Computed values

compound	space group	system	method	E_surf [J m⁻²]
Tb2B2C3	Cmmm	(100) surface, 5.0 Å film	PET-OMat-S (machine-learned potential)	1.28